First-principles data

GaNiCr₄C₂ [P-6m2], uniaxial strain ∥ [11-20]: -0.75% by PET-OMat-S (machine-learned potential) → energy relative to the unstrained cell 0.514 meV/atom, uniaxial stress, positive in tension -2.095 GPa
TiNiSi4 [F222] by vdW-DF (remark: doubtful: it includes the strain energy of another functional's geometry) → energy of formation 0.03 eV/atom